DFT results

With a collision-limit estimate on r²SCAN-D4//PBE0-D3(BJ), we obtain for the gas-phase reaction GaCl2(OtBu) → GaCl(OtBu) + Cl (remark: not checked against measurements) a log10 of an upper bound on the high-pressure rate constant in s⁻¹ (200 °C) of -27.1, a log10 of an upper bound on the high-pressure rate constant in s⁻¹ (300 °C) of -19.4 and a log10 of an upper bound on the high-pressure rate constant in s⁻¹ (400 °C) of -14.0. With HSE06 on r²SCAN geometries, we obtain for an O atom (bonded to 2 In and 2 Zn at 1.98 to 2.17 Å) (the higher in coupling of 2 such) in amorphous mixed oxide of indium, gallium and zinc in the atomic proportions 5:1:3 (defect-free, quenched sample 1) (remark: such values missed their lab check; a learned potential made the glass) a quadrupole coupling C_Q of ¹⁷O of 2.22 MHz. With ωB97M-V//r²SCAN+rVV10, we obtain for InMe3 adsorbed on amorphous HfO2 with 6.7 OH per nm² (coverage 0.84 per nm², intact) (remark: not checked against measurements; one small patch, and a learned potential made the glass) an adsorption energy (negative if bound) of -1.24 eV. Calculations on gaseous GaH(NMe2)2 (name: bis(dimethylamido)hydridogallium) with B2GP-PLYP-D3(BJ)//ωB97X-D3(BJ) yield a vertical ionization energy of 7.61 eV. Calculations on an ordered monolayer of the sulfonic acid C10H5F17O3S (R-SO3H → RSO3* + H*, R = 1H,1H,2H,2H-perfluorodecyl, H* on a surface anion) on clean Cu2O(111) (1.61 molecules per nm², 1 per cell) with BEEF-vdW on rev-vdW-DF2 geometries (remark: not checked against measurements; a non-stoichiometric surface may be more stable; includes a rearrangement of the surface) yield a reaction energy per molecule (from the uncoated surface and the gas, negative if favourable) of -2.58 eV. Calculations on near-interface trivalent silicon (two Si back bonds, one O back bond), HfO2/SiO2 bilayer on Si(001) (0.6 Å into the Si from interface 1, the upper (001) face of Si against SiO2, total charge 0, reaction: Si-Cl + H2O → Si-OH + HCl) with DFT (r2SCAN) (remark: one path at one site in one model; the bonds that change differ from those named; not checked against measurements) yield a forward barrier of 0.48 eV, a reverse barrier of 3.18 eV and a reaction energy (final less initial state) of -2.70 eV. With DLPNO-CCSD(T)/CBS//B3LYP-D4 plus ωB97M-V/SMD solvation, we obtain for aqueous-phase Ge–H bond cleavage by H2O in a GeH(GeH3)2–H cluster representing germanium (3 further explicit waters, in pure water, direct path with no adduct) (remark: this method missed its lab check; ωB97M-V's barriers for Ge and SiGe are far above those from measured etch rates) a Gibbs energy barrier at 25 °C (largest rise from the reactants or any minimum reached first) of 211.9 kJ/mol and a log10 of the Eyring rate per bond in s⁻¹ (25 °C, in pure water) of -24.3. With a collision-limit estimate on CCSD(T)//PBE0-D3(BJ), we obtain for the gas-phase reaction ZrF3(OH) → ZrF3 + OH (remark: not checked against measurements) a log10 of an upper bound on the high-pressure rate constant in s⁻¹ (200 °C) of -42.2, a log10 of an upper bound on the high-pressure rate constant in s⁻¹ (300 °C) of -31.9 and a log10 of an upper bound on the high-pressure rate constant in s⁻¹ (400 °C) of -24.6. With PBEsol (partly with r²SCAN force constants) + T-matrix and Boltzmann transport, we obtain for sulfur incorporated on the nitrogen sublattice (SN) in β-Si3N4 (2c (on the threefold axis) N site, charge +1, no free-carrier scattering, 1e20 defects/cm³) (remark: the same calculation in r2SCAN missed its lab check on dopants that give free carriers; the defect's scattering is probably a little low; this method makes the pure crystal's conductivity far too high) a mean phonon-defect scattering rate from the force-constant change alone (2 THz) of 0.18 ns⁻¹, a mean phonon-defect scattering rate from the force-constant change alone (3 THz) of 1.7 ns⁻¹, a mean phonon-defect scattering rate from the force-constant change alone (4 THz) of 3.3 ns⁻¹, a mean phonon-defect scattering rate from the force-constant change alone (6 THz) of 97 ns⁻¹, a mean phonon-defect scattering rate from the force-constant change alone (8 THz) of 83 ns⁻¹ and a mean phonon-defect scattering rate from the force-constant change alone (12 THz) of 77 ns⁻¹. With PBEsol (partly with r²SCAN force constants) + T-matrix and Boltzmann transport, we obtain for a vacancy on O's site in rhombohedral ZnInGaO4 (space group R3m) (ordered model, (1 Ga + 3 In)-coordinated O site, neutral, 1e20 defects/cm³) (remark: the same calculation in r2SCAN missed its lab check; the real, disordered material conducts heat much less well; a lower structure may have been missed; this charge state may not be the stable one) a mean phonon-defect scattering rate (0.5 THz) of 0.10 ns⁻¹, a mean phonon-defect scattering rate (1 THz) of 1.9 ns⁻¹, a mean phonon-defect scattering rate (1.5 THz) of 15 ns⁻¹, a mean phonon-defect scattering rate (2 THz) of 180 ns⁻¹, a mean phonon-defect scattering rate (3 THz) of 79 ns⁻¹ and a mean phonon-defect scattering rate (4 THz) of 66 ns⁻¹. With transition-state theory on optB88-vdW//r²SCAN+rVV10, we obtain for the reaction HfCp(NMe2)3 → C11H22HfN3* + H* (by C-H scission; HfCp(NMe2)3 = (cyclopentadienyl)tris(dimethylamido)hafnium) at a full inhibitor layer of trimethylamine (bound by NMe3 → C3H8N* + ½ H2; 3.2 per nm²) on bare Ru(0001) (1.57 nm² cell, gas at 10 Pa) (remark: not checked against measurements; an unconfirmed saddle; the inhibitors move aside, over an unknown barrier; with estimated vibrations) a Arrhenius activation energy of the reaction from the adsorbed state (250 °C) of 1.27 eV, a log10 of the rate constant of the reaction from the adsorbed state in s⁻¹ (250 °C) of -3.9, a log10 of the reverse rate constant in s⁻¹ (250 °C) of 8.5 and a log10 of the reaction probability per collision (250 °C) of -14.6. With PBEsol ΔSCF on r²SCAN+rVV10 geometries, we obtain for a surface O atom (bonded to Si, and to Si of the adsorbate; 0.4 Å below the adsorbate-free surface's top heavy atom) beside the adsorbed product of the step Si-O-H* + HfCl4 → Si-O-HfCl3* + HCl (earlier: SiCl4 binds at O-H and loses Cl as HCl, then H2O replaces the grafted group's Cl with OH, releasing HCl (three times)) on hydroxylated α-cristobalite SiO2(101) (single silanols, 4.9 OH/nm²) (coverage 0.61 per nm²) (remark: its lab check passed, but had no case like this; the product may have lower forms) a core-level O 1s binding energy (from the vacuum level of the adsorbate-free surface, calibrated to one measured line) of 537.81 eV and a core-level O 1s binding-energy shift (relative to the substrate's own line) of -0.13 eV. With optB88-vdW//rev-vdW-DF2, we obtain for the CHC/W(110) adsorption system (remark: the same calculation in rev-vdW-DF2 missed its lab check) a formation energy (against CH4(g) and H2(g)) of 0.81 eV. With PBE0-D3(BJ)/SMD//B3LYP-D4, we obtain for the reaction of HF(aq) with the low-k SiOCH model cluster Si(OH)2F-CH3 that cleaves the Si–C bond (3 further explicit waters, etchant at 1 mol/L, associative path) (remark: this method missed its lab check) a Gibbs energy barrier at 25 °C (largest rise from the reactants or any minimum reached first) of 148.7 kJ/mol and a log10 of the Eyring rate per bond in s⁻¹ (25 °C, 1 mol/L of etchant) of -13.3. Calculations on zinc incorporated on the gallium sublattice (ZnGa) in α-GaN (in its lowest form at each charge) with DD-r²SCAN (remark: not checked against measurements) yield a lowest principal value of the elastic dipole (positive if it expands the crystal) (charge -1, Fermi level at the valence band top) of 1.6 eV, a middle principal value of the elastic dipole (positive if it expands the crystal) (charge -1, Fermi level at the valence band top) of 1.6 eV and a highest principal value of the elastic dipole (positive if it expands the crystal) (charge -1, Fermi level at the valence band top) of 4.4 eV. With ωB97M-V//ωB97X-D3(BJ), we obtain for the gas-phase protolysis TiF4 + CH3CH(CH3)OH → Ti(CH3CH(CH3)O)F3 + HF (remark: this method missed its lab check on activation energies; the saddle lies below the separated products) an activation enthalpy at 298 K (from separated reactants, singlet path) of 13.0 kJ/mol.